With rev-vdW-DF2, we obtain for GaS2 in R3m a theoretical band gap of 0.00 eV. Calculations on SrSnSe2 in R-3m with r2SCAN+rVV10 yield a smallest principal effective mass of holes of 0.34 m₀, a hole effective mass in the heaviest direction of 0.42 m₀, a hole density-of-states effective mass of 0.36 m₀, a vertical energy spacing from the valence band edge to the next band below of 1.36 eV, a closest approach in energy of the top valence band to the next lower band around the VBM of 1.25 eV and an absolute VBM offset between spin channels of 0.00 eV.